At the CCSD(T)//ωB97X-D3(BJ) level, the gas-phase dissociative ionization e⁻ + MoOCl(NEtMe) → MoOCl + NEtMe⁺ (rearranged) + 2 e⁻ (remark: not checked against measurements; some of this molecule's thresholds have a large triples correction; a ground state's spin is unsure) shows a thermochemical onset at 0 K of 8.66 eV.

At the PBE0-D3(BJ) on r2SCAN+rVV10 geometries level, the reaction Si-O + HBr → Si-Br + H-O of one molecule with one Si-O bond in amorphous phase of Si₄O₅N₂ (lowest-lying among such bonds considered) (remark: barely checked against measurements; a learned potential made the glass; probably about 0.2 eV too low, to judge by coupled cluster on molecules) shows a saddle-point energy (isolated molecule + pristine glass taken as zero) of -0.09 eV.

According to HSE06, a Si atom (bonded to 1 H at 1.60 Å and 3 Si at 2.33 to 2.34 Å; bonded to the added H; 7.0 Å into the Si from the Si/SiO2 interface at the channel's upper face) at interstitial H (charge +1; 7.8 Å into the Si from the Si/SiO2 interface at the channel's lower face) in a stack of Si(001)/SiO₂/ZrO₂ stack (remark: one small model of the interface) has a ground-state intrinsic atomic orbital charge q_IAO of Si of 0.22 e.

According to LAK ΔSCF on r2SCAN geometries, an O atom (neighbours Ga at 1.86 Å (which has 4 O), Ga at 1.96 Å (3 O), In at 2.14 Å (6 O); 2.28 Å from the defect) at an O vacancy (charge 0; the missing O was bonded to 3 Ga; nearest metals Ga at 1.2 Å, Ga at 1.7 Å, Ga at 3.0 Å, Zn at 3.1 Å and Ga at 3.5 Å) in amorphous 1:4:1 indium-gallium-zinc oxide (remark: not checked against measurements; a learned potential made the glass) has an O 1s XPS binding energy shift vs. the mean over O atoms in the defect-free film of 0.15 eV.

At the r2SCAN+rVV10 level, the reaction Si-H + HCl → Si-Cl + H2 of one molecule with one Si-H bond in H₁₂Si₁₀₈ model of a-Si:H with 10% H (at one 1.49 Å bond picked for a low transition state, with the attacked Si bonded to H at 1.49, Si at 2.40, Si at 2.44 and Si at 2.47 Å, and the leaving H to 1 Si, in the product) (remark: a learned potential made the glass) shows a r(Si_attacked–Cl_molecule) of 2.12 Å.

According to TASK on r2SCAN geometries, α-Ga₂O₃ (R-3c) with 1.56 at.% of the Ga sublattice occupied by Ta (6.5×10^20 cm^-3) (q = 0 dopants in a periodic supercell, undoped-host r2SCAN lattice parameters, 1 site symmetry, scalar-relativistic) (remark: not checked against measurements; another form is close in energy, and other methods may prefer it; dopant states pin the Fermi level, so the carrier count is an estimate) has a Ta share of the CB edge of 0.5 % and an exchange splitting of the conduction band minimum (minority minus majority spin) of 0.013 eV.

According to r2SCAN+rVV10//rev-vdW-DF2, the reaction CH2CH(CH2)O* → CH2CHCH2* + O* on Rh(100) (remark: not checked against measurements) has an energy change of the surface reaction, each species adsorbed on its own of -0.73 eV.

According to optB88-vdW on rev-vdW-DF2 geometries, an ordered monolayer of the phosphonic acid C11H26NO3P (R-PO(OH)2 → RPO3H* + H*, R = 11-aminoundecyl, H* on a surface anion) on bare TiO₂(110) in the rutile structure (grafting density 5.23 molecules/nm², 2 per simulation cell) (remark: this kind of calculation missed its lab check; sensitive to the slab's thickness; such changes were mostly too negative; not every molecule is bonded to the surface; protons moved, so the layer isn't quite the equation's product) has a coating-induced vacuum level shift without band bending of -1.17 eV.